Simulation summary

Formula  Symmetry  Theory  Plasma frequency ωp of the free electrons [eV]
YHCl  R-3m  r²SCAN+rVV10, from the optical spectrum  1.50